DFT results

| Compound | Space group | measured | Theory | Result |
|---|---|---|---|---|
| cubic Ni₂Ta₄N | #227 | - | DFT (r2SCAN) | N NQCC (absolute value) 0.082 MHz; highest-frequency N NQR line 0.061 MHz |
| monoclinic Cs₂U₃H₄P₆O₂₀ | #12 | - | r²SCAN+U shifted to the HSE06 gap | refractive index in the long-wavelength limit 1.65; high-frequency dielectric constant ε_∞ 2.74; n at 589 nm 1.67; long-wavelength birefringence 0.031; 589 nm birefringence 0.035; Abbe value 48 |
| quadruple perovskite Fe₄Cu₃LuO₁₂ | - | - | DFT (r2SCAN) | Néel temperature 613 K; mean-field critical temperature 850 K; asymptotic Curie temperature -888 K; bandwidth of the spin-wave dispersion 101 meV; max. magnon speed 31 km s⁻¹ |
| tetragonal Sn₄PtPd₃La₂ | #115 | - | DFT (r2SCAN) | ρλ along the worst axis 20.9 ×10⁻¹⁶ Ω m² |
| Ba3Ga3N5 | P-1 | Ba3Ga3N5 (monoclinic, C2/c): density 6.004 g/cm³ (calculated from X-ray cell) | DFT (r2SCAN) | shear modulus G 38.8 GPa; Young's modulus of elasticity 102 GPa; Poisson's ratio σ 0.32; density 6.15 g cm⁻³; inverse volume compressibility 92.8 GPa; elastic anisotropy (universal index) 0.99 |
| rhombohedral Sn₂Pt₇Ba₃ | #166 | - | DFT (r2SCAN) | bandwidth of hyperbolic dispersion 0.00 eV; mean ε2 over 800–2500 nm (interband only, no Drude term) 39 |
| monoclinic VInCa₂O₆ | #14 | - | DFT (r2SCAN) | energy separation between the two highest valence bands 0.00 eV |
| tetragonal Co₂NbB₂ | #139 | - | DFT (r2SCAN) | Nb 4d orbital occupancy per atom 4.0; centroid of the occupied Nb 4d PDOS (E_F = 0) -3.48 eV; Co 3d orbital occupancy per atom 7.8; centroid of the occupied Co 3d PDOS (E_F = 0) -2.31 eV; B 2p orbital occupancy per atom 2.7; centroid of the occupied B 2p PDOS (E_F = 0) -4.31 eV |
| orthorhombic BiY₄Te₃ | #65 | - | r²SCAN+rVV10 | avg. Bader charge (Y) 1.65 e; avg. Bader charge (Bi) -1.80 e; avg. Bader charge (Te) -1.60 e |
| monoclinic InYTe₂ | #10 | - | r²SCAN+rVV10 | heat of formation -1.1 eV per atom |
| rhombohedral Ag₁₅Mg₂Sr₂ | #166 | - | DFT (r2SCAN) | unscreened plasma energy of the conduction electrons 5.84 eV; smallest eigenvalue of the unscreened plasma frequency tensor 5.64 eV; lowest plasmon energy 7.41 eV; Q_LSP (−ε′/ε″) at 633 nm 3.8; opaque-surface solar absorptance α_sol 13 %; luminous transmittance of a 10 nm thick film 50 % |
| cubic IrRhHfY | #216 | - | DFT (r2SCAN) | calculated band gap with SOC 0.00 eV |